compound & case & method & remark & passivation reaction energy (negative if exothermic) exchanging atoms with trigonal Se and N2 molecules (Fermi level at mid-gap of Al0.25Ga0.75N) [eV] \\
\hline
N dangling bond backed by two Ga and one Al, with the N replaced by Se, near the Si₃N₄/polar Al₀.₂₅Ga₀.₇₅N interfaces & 1.1 Å deep in Al₀.₂₅Ga₀.₇₅N, interface 2, N-face (0001̄) Al₀.₂₅Ga₀.₇₅N/Si₃N₄ & r2SCAN & one site in one model; not checked against measurements & -0.65 \\